[r²SCAN] orthorhombic BiO₅Rh₂ [Pnma]: ρλ product along the least favorable axis = 63.4 ×10⁻¹⁶ Ω m²
[r²SCAN] tetragonal AgNSc₃ [I4/mcm]: distance between the nearest scandium and nitrogen atoms = 2.23 Å, distance between the nearest scandium and silver atoms = 2.85 Å